Calculated properties

Calculations on HfTa3Ni2 (space group Fmm2) with r2SCAN yield a quadrupole coupling size (Ni) of 11.1 MHz and a highest NQR line (Ni) of 5.74 MHz.
Calculations on Nb2Mn4Zn3C3 (space group C2/c) with r2SCAN yield a field gradient Vzz (Nb) of 1.52 ×10²¹ V/m², a field gradient's asymmetry (Nb) of 0.45, a quadrupole coupling size (Nb) of 11.8 MHz and a highest NQR line (Nb) of 1.93 MHz.